Simulation summary

| Crystal | Method | Remark | Nearest-neighbour distance to Si at the preferred adsorption site [angstrom] | Δz from the clean surface's topmost atom, at the most stable binding site [angstrom] | net Bader charge at the lowest-energy adsorption site [e] | Unsigned Hirshfeld spin moment of the adatom in its ground-state adsorption site [μ_B] |
|---|---|---|---|---|---|---|
| Cr/H/Si(100)-(2×1) (single Cr adatom, one H per dimer atom) | r2SCAN+rVV10 | the adatom is metastable, as it's lower once it enters or rearranges the surface; it lies within the top layers, so is no ordinary adatom; may depend on the cell and k-mesh | 2.55 | -2.34 | 0.75 | 4.03 |